DFT results

Zn3GeTe2F6 (C2) by r²SCAN (remark: signs depend on the cell's orientation) -> piezoelectric constant e<sub>14</sub> 0.20 C/m2, piezoelectric constant e<sub>16</sub> 0.31 C/m2, piezoelectric constant e<sub>21</sub> 0.32 C/m2, piezoelectric constant e<sub>22</sub> -0.05 C/m2, piezoelectric constant e<sub>23</sub> -0.03 C/m2, piezoelectric constant e<sub>25</sub> 0.09 C/m2
monoclinic As1 P3 (Cm), for T = 300 K by r²SCAN+rVV10 -> lattice thermal conductivity 25 W m-1 K-1, isotopically pure κ<sub>ph</sub> 25 W m-1 K-1, κ<sub>ph</sub> with boundary scattering for 100 nm grains 14 W m-1 K-1, lattice contribution to the thermal diffusivity 16 mm²/s, volumetric specific heat at constant volume 1.58 MJ/(m³ K), heat-capacity-weighted anharmonic linewidth (% of frequency) 0.46
TiNbSbO6 (P-1) by r²SCAN -> ν of the strongest IR band 257 1/cm, integrated molar absorption coefficient of the strongest IR band 2024 km/mol, total integrated IR intensity 16721 km/mol, frequency of the highest polar LO mode 896 1/cm
orthorhombic cesium phosphide (Cs<sub>2</sub>P<sub>3</sub>) (Fmmm), conduction electrons by HSE06+SOC -> maximum PF/τ at room temperature with a Seebeck coefficient of at least 100 μV/K in magnitude 8.8 ×10¹⁰ W/(m K² s)
cubic double perovskite Sr<sub>2</sub>AlSbO<sub>6</sub> by r²SCAN -> bulk modulus (K) 177 GPa
monoclinic Ca1 Fe1 O5 Sb1 (C2/c) by r²SCAN+U (remark: without LO-TO splitting) -> maximum zone-center phonon frequency (no LO-TO splitting) 817 1/cm
monoclinic S2 Se1 Zr1 (P2<sub>1</sub>/m) by r²SCAN+rVV10 -> E<sub>form</sub> -1.33 eV per atom
spinel tricobalt tetrasulfide by r²SCAN -> lattice vibrational free energy at 50 K 51 meV/atom, lattice vibrational free energy at 100 K 50 meV/atom, lattice vibrational free energy at 200 K 40 meV/atom, lattice vibrational free energy at 298 K 22 meV/atom, lattice vibrational free energy at 600 K -73 meV/atom, lattice vibrational free energy at 1000 K -257 meV/atom
tetragonal Bi2 Cl1 O4 Pr1 (P4/mmm), hole-type charge carriers by r²SCAN+SOC -> maximum PF/τ at room temperature with a Seebeck coefficient of at least 100 μV/K in magnitude 14 ×10¹⁰ W/(m K² s)
orthorhombic strontium tantalum nitride (SrTa<sub>2</sub>N<sub>4</sub>) (Cmcm) by r²SCAN+SOC (remark: The undoped crystal's own electrons and holes change the coefficient by 10 μV/K or more up to 10¹⁸ per cm³ at 600 K and up to 10¹⁹ at 900 K, and the second set's often at heavier doping and lower temperature too. Those values, of which some even have their sign reversed, hang on the gap, and on giving electrons and holes the same relaxation time. r2SCAN usually makes a gap too narrow. HSE06 gives these bands a gap of 1.15 eV) -> undoped conductivity σ along lattice vector a divided by scattering time τ at room temperature 1.8e-05 ×10¹⁸ per Ω m s, undoped conductivity σ along lattice vector a divided by scattering time τ at 600 K 0.028 ×10¹⁸ per Ω m s, undoped conductivity σ along lattice vector a divided by scattering time τ at 900 K 0.42 ×10¹⁸ per Ω m s, σ<sub>b</sub>/τ (undoped, 300 K) 7.4e-06 ×10¹⁸ per Ω m s, σ<sub>b</sub>/τ (undoped, 600 K) 0.012 ×10¹⁸ per Ω m s, σ<sub>b</sub>/τ (undoped, 900 K) 0.17 ×10¹⁸ per Ω m s
tetragonal WOBr<sub>4</sub> (tungsten oxytetrabromide) (I4) by r²SCAN and r²SCAN+rVV10 -> frequency of the highest polar LO mode 841 1/cm
monoclinic BaI<sub>2</sub>·2H<sub>2</sub>O (C2/c) by r²SCAN -> frequency of the highest phonon mode 3584 1/cm, frequency of the highest longitudinal optical (LO) mode at the Γ point 3584 1/cm, mean vibrational frequency 829 1/cm, first-moment Debye temperature 1590 K, largest gap in the phonon spectrum 1879 1/cm, ZPVE 154.1 meV/atom
Sc2AsTe (R-3m) by PBEsol+SOC -> free-carrier plasma frequency 3.9 eV, root-mean-square Fermi velocity 0.53 ×10⁶ m/s, D(E<sub>F</sub>) including both spins 0.46 per eV per atom, electron-phonon coupling parameter λ<sub>ep</sub> 0.25, electron–phonon transport coupling constant λ<sub>tr</sub> 0.30, phonon energy at 50% of the integrated transport EPC strength λ<sub>tr</sub> 23 meV
CdBeS2 (P-4m2) by r²SCAN -> specific heat at constant volume at 298 K 0.457 J/g·K
hexagonal zirconium indium tin carbide (Zr<sub>4</sub>InSnC<sub>2</sub>) (P-6m2) by r²SCAN -> electron-phonon resistivity at 300 K 21.0 μΩ-cm
rhombohedral Bi6 O12 Se1 (R-3), conduction electrons by HSE06+SOC -> Seebeck coefficient α for a doping density of 1e+18/cm³ at 600 K -659 μV K⁻¹, Seebeck coefficient α for a doping density of 1e+19/cm³ at 600 K -460 μV K⁻¹, Seebeck coefficient α for a doping density of 1e+20/cm³ at 600 K -262 μV K⁻¹, Seebeck coefficient α for a doping density of 1e+21/cm³ at 600 K -77 μV K⁻¹
monoclinic copper molybdenum oxide (Cu<sub>2</sub>MoO<sub>5</sub>) (C2/m) by r²SCAN -> first moment of the normalized copper partial phonon density of states 189 1/cm, first moment of the normalized molybdenum partial phonon density of states 288 1/cm, first moment of the normalized oxygen partial phonon density of states 431 1/cm
Ca5MgTe6 (C2/m), at 300 K by r²SCAN+rVV10 -> percentage ratio of third-order to harmonic forces under classical thermal sampling 21, 100 × τ<sub>4ph</sub>⁻¹/τ<sub>total</sub>⁻¹ for heat-carrying modes 14
SrCoF6 (R-3) by r²SCAN+U (remark: has imaginary modes) -> frequency of the most unstable phonon mode -38 1/cm, frequency of the highest phonon mode 690 1/cm, frequency of the highest longitudinal optical (LO) mode at the Γ point 689 1/cm
monoclinic Ca2 Ni1 O6 Te1 (P2<sub>1</sub>/c) by r²SCAN+U and HSE06 -> electronic part of the relative permittivity (ε<sub>el</sub>) 3.76, ionic dielectric constant 8.78, optical index n 1.94, optical anisotropy Δn 0.011, reflectance in the transparent region below the gap 0.102, α<sub>e</sub> 13.3 Å³ per formula unit
orthorhombic Cu2 Ge1 S2 Se2 Zn1 (Fmm2) by r²SCAN+SOC (remark: The undoped crystal's own electrons and holes change the coefficient by 10 μV/K or more up to 10¹⁸ per cm³ at 600 K and up to 10¹⁹ at 900 K, and the second set's often at heavier doping and lower temperature too. Those values, of which some even have their sign reversed, hang on the gap, and on giving electrons and holes the same relaxation time. r2SCAN usually makes a gap too narrow. HSE06 gives these bands a gap of 1.13 eV) -> undoped Seebeck coefficient at room temperature -386 μV K⁻¹, undoped Seebeck coefficient at 600 K -211 μV K⁻¹, undoped Seebeck coefficient at 900 K -140 μV K⁻¹
triclinic Cu<sub>4</sub>O(AsO<sub>4</sub>)<sub>2</sub> by r²SCAN and HSE06 -> static ε<sub>r</sub> 9.6
monoclinic Ge2 P4 Sr3 (P2<sub>1</sub>/c) by r²SCAN+rVV10 (remark: without LO-TO splitting) -> maximum zone-center phonon frequency (no LO-TO splitting) 354 1/cm
trigonal lead bismuth selenide (Pb<sub>2</sub>Bi<sub>2</sub>Se<sub>5</sub>) (P-3m1) by r²SCAN and r²SCAN+rVV10 -> electronic part of the relative permittivity (ε<sub>el</sub>) 16.4, ionic dielectric constant 60.6, optical index n 4.05, optical anisotropy Δn 0.549, reflectance in the transparent region below the gap 0.365, α<sub>e</sub> 52.1 Å³ per formula unit